When the CO2–ScSi(010) adsorption system (scandium/silicon surface termination, Miller indices in the c < a < b setting) is calculated with r²SCAN+rVV10//rev-vdW-DF2 (remark: the same calculation in rev-vdW-DF2 missed its lab check; the program warned about an electronic state), the E_ads (negative if bound) is -2.44 eV and the reaction energy to form it from the gases H2O, CH4 and H2 is -0.11 eV.
When O2 adsorbed on Ru(0001) precovered with 11.8 O per nm² (1.02 nm² cell) is calculated with r²SCAN+rVV10//rev-vdW-DF2 (remark: the same calculation in rev-vdW-DF2 missed its lab check on clean surfaces), the E_ads (negative if bound) is -1.09 eV.
When AlH(CH3)I on Al-terminated Al3Ti(110) is calculated with r²SCAN+rVV10//rev-vdW-DF2 (remark: the same calculation in rev-vdW-DF2 missed its lab check), the E_ads (negative if bound) is -2.10 eV and the formation energy w.r.t. Al(s) + CH4(g) + HI(g) + H2(g) is -1.94 eV.
When SiH3(NiPr2) on fluorinated wurtzite ZnO(10-10) with 11.9 F/nm² (not dissociated, surface concentration 0.75E14 cm-2) is calculated with RPBE-D3//r²SCAN+rVV10 (remark: not checked against measurements; the surface is metastable, as it has a lower form; a bond of the surface opens), the adsorption energy E_ads (negative = exothermic) is -1.25 eV.